First-principles data

[r2SCAN] Ti substituting for W at the coincidence interface of tetragonal WSi2(110) with N-terminated TiN(111), 0.71 nm² of interface per solute atom, surface cell ratio 4:9, relative rotation 0.2°, residual TiN strain 1.2% / 0.4% (remark: not checked against measurements; an idealized interface, with no sites tried inside the TiN; the fracture surfaces are metastable): fracture-surface segregation energy of a substitutional solute relative to bulk WSi2, solute on the WSi2 side (negative if bound) = -1.31 eV